Calculated properties

According to SevenNet-0 (machine-learned potential), CaAu5GaGe (space group Imm2) has a volume of 20 Å³/atom. According to rVV10, germanium carbide (space group P2/m) has a volume of 16 Å³/atom. According to SCAN+rVV10, CdHg2C3N6 (space group C2/m) has a volume of 14 Å³/atom. According to EAM (force field), Pd2Au7 (space group P-31m) has a volume of 16 Å³/atom.